Calculated properties

| Formula | Case | Theory | Remark | Result |
|---|---|---|---|---|
| aniline adsorbed on bare GaSb(110) | coverage 0.63 per nm², intact | r²SCAN+rVV10 | - | E<sub>def</sub>,surf 0.15 eV; adsorbate strain energy (distortion/interaction analysis) 0.06 eV; adsorbate-surface interaction energy relative to the deformed fragments -1.43 eV; nonlocal dispersion contribution to the adsorption energy -0.30 eV |
| HBr adsorbed on α-Al<sub>2</sub>O<sub>3</sub>(1-102) fluorinated to 8.2 terminal (μ1) F and 8.2 bridging F per nm² | molecular adsorbate, areal density 0.82 nm⁻² | r²SCAN+rVV10 | the surface is metastable, as it has a lower form | E<sub>def</sub>,surf 0.03 eV; adsorbate strain energy (distortion/interaction analysis) 0.00 eV; adsorbate-surface interaction energy relative to the deformed fragments -0.27 eV; nonlocal dispersion contribution to the adsorption energy -0.13 eV; ΔZPE of adsorption 0.03 eV; highest-frequency harmonic mode of the adsorbate 2626 cm⁻¹ |
| SiH<sub>2</sub>I<sub>2</sub> adsorbed at a hydroxylated wurtzite ZnO(0001) surface bearing 5.6 OH in bridging sites per nm² | molecular adsorbate, areal density 0.92 nm⁻² | r²SCAN+rVV10 | the slab has an unscreened polarization field; at best metastable, as a reacted form is lower in r2SCAN+rVV10; a bond of the surface opens | E<sub>def</sub>,surf 1.22 eV; adsorbate strain energy (distortion/interaction analysis) 1.55 eV; adsorbate-surface interaction energy relative to the deformed fragments -4.53 eV; nonlocal dispersion contribution to the adsorption energy -0.42 eV; ΔZPE of adsorption 0.03 eV; highest-frequency harmonic mode of the adsorbate 2247 cm⁻¹ |
| Hf(NEtMe)4 adsorbed on bare bixbyite Y2O3(111) | molecular adsorbate, areal density 0.52 nm⁻² | r²SCAN+rVV10 | - | E<sub>def</sub>,surf 0.63 eV; adsorbate strain energy (distortion/interaction analysis) 1.77 eV; adsorbate-surface interaction energy relative to the deformed fragments -5.67 eV; nonlocal dispersion contribution to the adsorption energy -1.11 eV |
| CoCp(CO)2 adsorbed on bare rutile TiO2(110) | molecular adsorbate, areal density 0.87 nm⁻² | r²SCAN+rVV10 | - | E<sub>def</sub>,surf 0.12 eV; adsorbate strain energy (distortion/interaction analysis) 0.05 eV; adsorbate-surface interaction energy relative to the deformed fragments -1.28 eV; nonlocal dispersion contribution to the adsorption energy -0.52 eV |
| O<sub>2</sub>/IrO<sub>2</sub>(110), clean surface | molecular adsorbate, areal density 0.83 nm⁻² | r²SCAN+rVV10 | the program warned about an electronic state; the thin slab distorts | E<sub>def</sub>,surf 0.98 eV; adsorbate strain energy (distortion/interaction analysis) 0.71 eV; adsorbate-surface interaction energy relative to the deformed fragments -3.68 eV; nonlocal dispersion contribution to the adsorption energy -0.21 eV; ΔZPE of adsorption 0.07 eV; highest-frequency harmonic mode of the adsorbate 822 cm⁻¹ |
| SiMe3(NMe2) adsorbed on bare Si(111), with adatoms and rest atoms (2×2) | molecular adsorbate, areal density 0.65 nm⁻² | r²SCAN+rVV10 | - | E<sub>def</sub>,surf 0.12 eV; adsorbate strain energy (distortion/interaction analysis) 0.31 eV; adsorbate-surface interaction energy relative to the deformed fragments -1.98 eV; nonlocal dispersion contribution to the adsorption energy -0.42 eV |
| C2H6 adsorbed on a free monolayer of WS2 | coverage 0.72 per nm², intact | r²SCAN+rVV10 | - | E<sub>def</sub>,surf 0.00 eV; adsorbate strain energy (distortion/interaction analysis) 0.00 eV; adsorbate-surface interaction energy relative to the deformed fragments -0.19 eV; nonlocal dispersion contribution to the adsorption energy -0.15 eV |
| SiMe3(NMe2) adsorbed on Ge(111), with one Cl on each top Ge atom | coverage 0.80 per nm², intact | r²SCAN+rVV10 | - | E<sub>def</sub>,surf 0.01 eV; adsorbate strain energy (distortion/interaction analysis) 0.01 eV; adsorbate-surface interaction energy relative to the deformed fragments -0.52 eV; nonlocal dispersion contribution to the adsorption energy -0.32 eV |
| CoCp2 adsorbed on α-cristobalite SiO2(101) with 4.9 F per nm² | molecular adsorbate, areal density 0.61 nm⁻² | r²SCAN+rVV10 | - | E<sub>def</sub>,surf 0.02 eV; adsorbate strain energy (distortion/interaction analysis) 0.00 eV; adsorbate-surface interaction energy relative to the deformed fragments -0.49 eV; nonlocal dispersion contribution to the adsorption energy -0.35 eV |
| ZrCl<sub>4</sub>/c(2×2)-Cl/Cu(100), θ(Cl) = 0.5 ML in fourfold hollow sites | molecular adsorbate, areal density 0.99 nm⁻² | r²SCAN+rVV10 | - | E<sub>def</sub>,surf 0.00 eV; adsorbate strain energy (distortion/interaction analysis) 0.03 eV; adsorbate-surface interaction energy relative to the deformed fragments -0.48 eV; nonlocal dispersion contribution to the adsorption energy -0.36 eV; ΔZPE of adsorption 0.01 eV; highest-frequency harmonic mode of the adsorbate 419 cm⁻¹ |
| RuCp2 adsorbed on amorphous Ta2O5 with 4.7 OH per nm² | molecular adsorbate, areal density 0.79 nm⁻² | r²SCAN+rVV10 | one small patch, and a learned potential made the glass; the surface is metastable, as it has a lower form | E<sub>def</sub>,surf 0.13 eV; adsorbate strain energy (distortion/interaction analysis) 0.01 eV; adsorbate-surface interaction energy relative to the deformed fragments -1.27 eV; nonlocal dispersion contribution to the adsorption energy -0.58 eV |
| CoCp(CO)2 adsorbed on bare MgO(100) | coverage 0.71 per nm², intact | r²SCAN+rVV10 | - | E<sub>def</sub>,surf 0.04 eV; adsorbate strain energy (distortion/interaction analysis) 0.01 eV; adsorbate-surface interaction energy relative to the deformed fragments -0.84 eV; nonlocal dispersion contribution to the adsorption energy -0.40 eV |
| H<sub>2</sub>O<sub>2</sub> on a GaN(0001) slab with OH on three out of four top Ga atoms and H<sub>2</sub>O on the others | molecular adsorbate, areal density 0.95 nm⁻² | r²SCAN+rVV10 | the slab has an unscreened polarization field; the surface is metastable, as it has a lower form; at best metastable, as a reacted form is lower in r2SCAN+rVV10 | E<sub>def</sub>,surf 0.63 eV; adsorbate strain energy (distortion/interaction analysis) 0.22 eV; adsorbate-surface interaction energy relative to the deformed fragments -1.74 eV; nonlocal dispersion contribution to the adsorption energy -0.15 eV; ΔZPE of adsorption 0.09 eV; highest-frequency harmonic mode of the adsorbate 3301 cm⁻¹ |
| acetylacetone (enol) adsorbed on graphite(0001) | molecular adsorbate, areal density 0.77 nm⁻² | r²SCAN+rVV10 | - | E<sub>def</sub>,surf 0.00 eV; adsorbate strain energy (distortion/interaction analysis) 0.00 eV; adsorbate-surface interaction energy relative to the deformed fragments -0.61 eV; nonlocal dispersion contribution to the adsorption energy -0.42 eV |
| PH<sub>3</sub>/AlN(10-10)-(OH,H) with one OH on every top Al and one H on every top N | molecular adsorbate, areal density 1.08 nm⁻² | r²SCAN+rVV10 | the surface is metastable, as it has a lower form | E<sub>def</sub>,surf 0.02 eV; adsorbate strain energy (distortion/interaction analysis) 0.00 eV; adsorbate-surface interaction energy relative to the deformed fragments -0.33 eV; nonlocal dispersion contribution to the adsorption energy -0.16 eV; ΔZPE of adsorption 0.05 eV; highest-frequency harmonic mode of the adsorbate 2412 cm⁻¹ |
| MeCpPtMe3 adsorbed on clean Al(111) | molecular adsorbate, areal density 0.91 nm⁻² | r²SCAN+rVV10 | at best metastable, as a reacted form is lower in r2SCAN+rVV10 | E<sub>def</sub>,surf 0.00 eV; adsorbate strain energy (distortion/interaction analysis) 0.01 eV; adsorbate-surface interaction energy relative to the deformed fragments -0.62 eV; nonlocal dispersion contribution to the adsorption energy -0.39 eV |
| Hf(NMe2)4 adsorbed on bare monoclinic ZrO2(001) | molecular adsorbate, areal density 0.93 nm⁻² | r²SCAN+rVV10 | partly dissociated, with a bond stretched by over 18%; the clean slab may have lower forms | E<sub>def</sub>,surf 1.17 eV; adsorbate strain energy (distortion/interaction analysis) 3.05 eV; adsorbate-surface interaction energy relative to the deformed fragments -8.89 eV; nonlocal dispersion contribution to the adsorption energy -1.09 eV |
| H<sub>2</sub> on the unhydroxylated, clean rutile SnO<sub>2</sub>(110) slab | molecular adsorbate, areal density 0.78 nm⁻² | r²SCAN+rVV10 | at best metastable, as a reacted form is lower in r2SCAN+rVV10 | E<sub>def</sub>,surf 0.01 eV; adsorbate strain energy (distortion/interaction analysis) 0.00 eV; adsorbate-surface interaction energy relative to the deformed fragments -0.25 eV; nonlocal dispersion contribution to the adsorption energy -0.06 eV; ΔZPE of adsorption 0.09 eV; highest-frequency harmonic mode of the adsorbate 4218 cm⁻¹ |
| NH<sub>2</sub>* on rutile GeO<sub>2</sub>(110) fluorinated with 5.6 on-top and 5.6 bridging F per nm² | molecular adsorbate, areal density 0.93 nm⁻² | r²SCAN+rVV10 | - | E<sub>def</sub>,surf 0.02 eV; adsorbate strain energy (distortion/interaction analysis) 0.01 eV; adsorbate-surface interaction energy relative to the deformed fragments -0.33 eV; nonlocal dispersion contribution to the adsorption energy -0.10 eV; ΔZPE of adsorption 0.05 eV; highest-frequency harmonic mode of the adsorbate 3479 cm⁻¹ |
| SiMe4 adsorbed on fluorinated bixbyite In2O3(111), with 3.4 bridging F per nm² | molecular adsorbate, areal density 0.56 nm⁻² | r²SCAN+rVV10 | - | E<sub>def</sub>,surf 0.04 eV; adsorbate strain energy (distortion/interaction analysis) 0.05 eV; adsorbate-surface interaction energy relative to the deformed fragments -0.80 eV; nonlocal dispersion contribution to the adsorption energy -0.37 eV |
| N<sub>2</sub>O(ads) on clean Pd(111) | molecular adsorbate, areal density 0.95 nm⁻² | r²SCAN+rVV10 | - | E<sub>def</sub>,surf 0.02 eV; adsorbate strain energy (distortion/interaction analysis) 0.00 eV; adsorbate-surface interaction energy relative to the deformed fragments -0.43 eV; nonlocal dispersion contribution to the adsorption energy -0.18 eV; ΔZPE of adsorption 0.01 eV; highest-frequency harmonic mode of the adsorbate 2314 cm⁻¹ |